Computed values

ωB97M-V//r²SCAN+rVV10 run on fluorinated α-Al2O3 (0001) surface with an F coverage of 10.2 nm⁻², reaction Al* + 3 F* + C2H6(g) → Al vacancy + AlF2(C2H5)(g) + HF(g) at a top Al atom (originally bonded to 3 F and 3 O), rebuilt surface, 1.37 nm² simulation cell (remark: r2SCAN+rVV10 missed its lab check on which materials etch; the starting site has a lower form; the surface has many rebuilt forms, and lower ones may exist) finished: net reaction energy per atom removed = 6.37 eV